Calculated properties

Task: estimate the r2SCAN+rVV10 on rescaled PBEsol geometries result for the Mn solute atom at the (111) surface of cubic Cu [Fm-3m, cubic] (unreconstructed, with the A step (close-packed, with a square microfacet), on the vicinal (557) surface with terraces 12.4 Å wide, one Mn per 7.6 Å of step, with Mn in place of a step-edge Cu atom).
Answer: local magnetic moment on Mn 4.3 Bohr magnetons